Crystal, Symmetry, Method, Result, lab value
CsMgIrF6, Imma, DFT-r2SCAN, density 5.49 g/cm³; energy above competing phases 26 meV/atom; cohesive energy 4.35 eV/atom, -
C15 ScAl2, Fd-3m, DFT-r2SCAN, formation energy -0.5 eV per atom, "formation enthalpy -141.6 kJ/mol, or -0.4892 eV/atom (reaction calorimetry)"